r2SCAN run on PtMnBiO6 (space group P42nm, No. 102) finished: Bi 6s partial density of states at the Fermi level per eV per Bi atom = 0.13, Bi 6p partial density of states at the Fermi level per eV per Bi atom = 0.012, Mn 3d partial density of states at the Fermi level per eV per Mn atom = 0.41, Pt 5d partial density of states at the Fermi level per eV per Pt atom = 0.18, O 2p partial density of states at the Fermi level per eV per O atom = 0.081
r2SCAN run on AlMoHf (space group Amm2, No. 38) finished: Hf 5d partial density of states at the Fermi level per eV per Hf atom = 1.05, Mo 4d partial density of states at the Fermi level per eV per Mo atom = 0.73, Al 3p partial density of states at the Fermi level per eV per Al atom = 0.28
r2SCAN run on CrNi3Se4 (space group P-43m, No. 215) finished: Ni 3d partial density of states at the Fermi level per eV per Ni atom = 1.00, Cr 3d partial density of states at the Fermi level per eV per Cr atom = 0.65, Se 4p partial density of states at the Fermi level per eV per Se atom = 0.42
r2SCAN run on Ni3Pd (space group I4/mmm) finished: Ni 3d partial density of states at the Fermi level per eV per Ni atom = 1.35, Pd 4d partial density of states at the Fermi level per eV per Pd atom = 0.58
r2SCAN run on TcLaSiN (space group P4/nmm, No. 129) finished: La 5d partial density of states at the Fermi level per eV per La atom = 0.21, La 4f partial density of states at the Fermi level per eV per La atom = 0.034, Tc 4d partial density of states at the Fermi level per eV per Tc atom = 1.07, Si 3p partial density of states at the Fermi level per eV per Si atom = 0.069, N 2p partial density of states at the Fermi level per eV per N atom = 0.037
r2SCAN run on AgScSb2 (space group P4/nmm, No. 129) finished: Sc 3d partial density of states at the Fermi level per eV per Sc atom = 0.30, Ag 4d partial density of states at the Fermi level per eV per Ag atom = 0.053, Sb 5s partial density of states at the Fermi level per eV per Sb atom = 0.028, Sb 5p partial density of states at the Fermi level per eV per Sb atom = 0.35
r2SCAN run on Hf6PdCu (space group I4/mmm) finished: Hf 5d partial density of states at the Fermi level per eV per Hf atom = 0.77, Pd 4d partial density of states at the Fermi level per eV per Pd atom = 0.21, Cu 3d partial density of states at the Fermi level per eV per Cu atom = 0.061
r2SCAN run on GaSc6S5 (space group C2/m, No. 12) finished: Sc 3d partial density of states at the Fermi level per eV per Sc atom = 0.66, Ga 4s partial density of states at the Fermi level per eV per Ga atom = 0.004, Ga 4p partial density of states at the Fermi level per eV per Ga atom = 0.21, S 3p partial density of states at the Fermi level per eV per S atom = 0.058
r2SCAN run on Sn3InSr (space group Pnma, No. 62) finished: Sr 4d partial density of states at the Fermi level per eV per Sr atom = 0.30, In 5s partial density of states at the Fermi level per eV per In atom = 0.16, In 5p partial density of states at the Fermi level per eV per In atom = 0.24, Sn 5s partial density of states at the Fermi level per eV per Sn atom = 0.10, Sn 5p partial density of states at the Fermi level per eV per Sn atom = 0.44
r2SCAN run on Mo3PtN (space group Pm-3m) finished: Mo 4d partial density of states at the Fermi level per eV per Mo atom = 0.96, Pt 5d partial density of states at the Fermi level per eV per Pt atom = 0.37, N 2p partial density of states at the Fermi level per eV per N atom = 0.13
r2SCAN run on SrBaSi4 (space group C2221, No. 20) finished: Ba 5d partial density of states at the Fermi level per eV per Ba atom = 0.047, Sr 4d partial density of states at the Fermi level per eV per Sr atom = 0.037, Si 3p partial density of states at the Fermi level per eV per Si atom = 0.025
r2SCAN run on Ti3N (space group R-3c, No. 167) finished: Ti 3d partial density of states at the Fermi level per eV per Ti atom = 0.89, N 2p partial density of states at the Fermi level per eV per N atom = 0.094
r2SCAN run on Ga3Pd2Ca3Ge (space group P-62m, No. 189) finished: Ca 3d partial density of states at the Fermi level per eV per Ca atom = 0.24, Pd 4d partial density of states at the Fermi level per eV per Pd atom = 0.11, Ga 4s partial density of states at the Fermi level per eV per Ga atom = 0.055, Ga 4p partial density of states at the Fermi level per eV per Ga atom = 0.32, Ge 4s partial density of states at the Fermi level per eV per Ge atom = 0.033, Ge 4p partial density of states at the Fermi level per eV per Ge atom = 0.14
r2SCAN run on InTiRh2 (space group Fm-3m, No. 225) finished: Rh 4d partial density of states at the Fermi level per eV per Rh atom = 0.91, Ti 3d partial density of states at the Fermi level per eV per Ti atom = 0.94, In 5s partial density of states at the Fermi level per eV per In atom = 0.015, In 5p partial density of states at the Fermi level per eV per In atom = 0.38
r2SCAN run on IrNi3Sc2Ge4 (space group P-4m2, No. 115) finished: Sc 3d partial density of states at the Fermi level per eV per Sc atom = 0.70, Ni 3d partial density of states at the Fermi level per eV per Ni atom = 0.34, Ir 5d partial density of states at the Fermi level per eV per Ir atom = 0.45, Ge 4s partial density of states at the Fermi level per eV per Ge atom = 0.022, Ge 4p partial density of states at the Fermi level per eV per Ge atom = 0.23
r2SCAN run on Cd2Yb3Li (space group P-3m1, No. 164) finished: Yb 5d partial density of states at the Fermi level per eV per Yb atom = 0.90, Yb 4f partial density of states at the Fermi level per eV per Yb atom = 0.87, Cd 4d partial density of states at the Fermi level per eV per Cd atom = 0.011
r2SCAN run on Fe4Er3Ge4 (space group Immm, No. 71) finished: Er 5d partial density of states at the Fermi level per eV per Er atom = 0.47, Fe 3d partial density of states at the Fermi level per eV per Fe atom = 0.88, Ge 4s partial density of states at the Fermi level per eV per Ge atom = 0.011, Ge 4p partial density of states at the Fermi level per eV per Ge atom = 0.14
r2SCAN run on AgGa6Sn (space group P-1) finished: Ag 4d partial density of states at the Fermi level per eV per Ag atom = 0.063, Ga 4s partial density of states at the Fermi level per eV per Ga atom = 0.088, Ga 4p partial density of states at the Fermi level per eV per Ga atom = 0.29, Sn 5s partial density of states at the Fermi level per eV per Sn atom = 0.086, Sn 5p partial density of states at the Fermi level per eV per Sn atom = 0.31
r2SCAN+rVV10 run on RaAgAmSe3 (space group Cmcm) finished: Ag 4d partial density of states at the Fermi level per eV per Ag atom = 0.073, Ra 6d partial density of states at the Fermi level per eV per Ra atom = 0.071, Am 6d partial density of states at the Fermi level per eV per Am atom = 0.056, Am 5f partial density of states at the Fermi level per eV per Am atom = 2.08, Se 4p partial density of states at the Fermi level per eV per Se atom = 0.28
r2SCAN run on CoY2 (space group Pnma, No. 62) finished: Y 4d partial density of states at the Fermi level per eV per Y atom = 0.95, Co 3d partial density of states at the Fermi level per eV per Co atom = 0.76
r2SCAN+rVV10 run on Ba2BiAs2 (space group Cmmm) finished: Ba 5d partial density of states at the Fermi level per eV per Ba atom = 0.18, Bi 6s partial density of states at the Fermi level per eV per Bi atom = 0.012, Bi 6p partial density of states at the Fermi level per eV per Bi atom = 0.53, As 4s partial density of states at the Fermi level per eV per As atom = 0.060, As 4p partial density of states at the Fermi level per eV per As atom = 0.33
r2SCAN run on NpPtK2O6 (space group I4/mmm, No. 139) finished: Pt 5d partial density of states at the Fermi level per eV per Pt atom = 1.66, Np 6d partial density of states at the Fermi level per eV per Np atom = 0.069, Np 5f partial density of states at the Fermi level per eV per Np atom = 0.13, O 2p partial density of states at the Fermi level per eV per O atom = 0.36
r2SCAN run on PdNi4CeH7 (space group F-43m, No. 216) finished: Ce 5d partial density of states at the Fermi level per eV per Ce atom = 0.069, Ce 4f partial density of states at the Fermi level per eV per Ce atom = 2.16, Ni 3d partial density of states at the Fermi level per eV per Ni atom = 0.099, Pd 4d partial density of states at the Fermi level per eV per Pd atom = 0.071, H 1s partial density of states at the Fermi level per eV per H atom = 0.013
r2SCAN run on CuBaLiAs2 (space group I-4m2, No. 119) finished: Ba 5d partial density of states at the Fermi level per eV per Ba atom = 0.11, Cu 3d partial density of states at the Fermi level per eV per Cu atom = 0.050, As 4s partial density of states at the Fermi level per eV per As atom = 0.017, As 4p partial density of states at the Fermi level per eV per As atom = 0.15